1. aqueous-phase [CoF4(H2O)2]−, oct., spin mult. 1: B3LYP-D4/C-PCM with 12 explicit outer waters av. Co–F bond distance 1.862 Å, mean Co–O(H2O) bond length 1.933 Å, number of solute–outer water hydrogen bonds with the solute as donor 4, number of hydrogen bonds donated to the solute by outer-shell water molecules 9
2. [CoF(H2O)5]²⁺ complex in water, oct., spin mult. 1: B3LYP-D4/C-PCM with 12 explicit outer waters av. Co–F bond distance 1.859 Å, mean Co–O(H2O) bond length 1.917 Å, number of solute–outer water hydrogen bonds with the solute as donor 9, number of hydrogen bonds donated to the solute by outer-shell water molecules 3